| Formula | Space group | System | Method | Remark | Result | expt. |
|---|---|---|---|---|---|---|
| tetragonal AgInS$_{2}$ | - | - | HISS | - | computed band gap 2.09 eV | band gap = 1.9 eV (chalcopyrite, direct, at unspecified low temperature, electroreflectance) |
| Al6C3Te2S | C2 | - | r²SCAN | - | mean distance from S to its 4 nearest neighbours 2.441 Å; mean distance from Te to its 4 nearest neighbours 2.603 Å | - |
| NiAlGe | F$\bar{4}$3m | pressure: 12 GPa | GGA-PBEsol | - | lowest optical phonon at the zone centre (negative if imaginary) 248.5 cm⁻¹ | - |
| Mg$_{2}$Sn$_{3}$S$_{3}$Se$_{2}$ | R$\bar{3}$m | - | SOGGA | - | formation energy -0.75 eV per atom | - |
| O | C2/m | - | r2SCAN+D3(BJ) | - | lowest optical phonon at the zone centre (negative if imaginary) 34.62 cm⁻¹ | - |
| SnGeSi$_{4}$ | P3m1 | -1.6% strain applied along the [0001] axis | r²SCAN | without LO-TO splitting | highest zone-center phonon 502 cm⁻¹ | - |
| MnSnS$_{4}$ | P2/m | applied [010]–[001] shear of +4.5% | MS-PBEl | - | magnetic moment 0.50 μB per atom | - |
| In$_{2}$GaAuO$_{6}$ | P$\bar{1}$ | - | HSE06 | - | lowest optical phonon at the zone centre (negative if imaginary) 87.91 cm⁻¹ | - |
| KInSe | Cmcm | on the lattice of KAuSe | PET-OMat-S (machine-learned potential) | without LO-TO splitting | highest zone-center phonon 210 cm⁻¹ | - |
| Li$_{2}$LaAlTe$_{4}$ | P2/m | - | GGA-PBEsol | - | bulk modulus 36 GPa | - |
| ordered Hf$_{0.2}$Zr$_{0.8}$Se$_{2}$ | P$\bar{3}$m1 | - | GGA-PBEsol | - | computed band gap 0.25 eV | - |
| Sc$_{2}$GaN$_{3}$ | Immm | (001) biaxial strain, ε$_{∥}$ = +2.4%, ε$_{⊥}$ = 0 | SG4 | - | computed band gap 0.79 eV | - |
| BeCdHgZnS$_{4}$ | Pm | - | HSE06 | - | electron effective mass 0.20 electron masses | - |
| LaPtZnAl$_{2}$ | I4mm | - | HSEsol+SOC | - | computed band gap 0.00 eV | - |
| CaZrCo$_{2}$ | P4/mmm | - | LDA | - | density of states within about 0.2 eV of the Fermi level 0.664 states/eV per atom; mean Fermi velocity 2.412 10⁵ m/s; largest spin moment on one atom 0.000 μB | - |
| W$_{2}$NiAl$_{3}$ | R$\bar{3}$m | under uniaxial strain of -4.5% in the [0001] direction, other dimensions fixed | HSE06 | without LO-TO splitting | highest zone-center phonon 612 cm⁻¹ | - |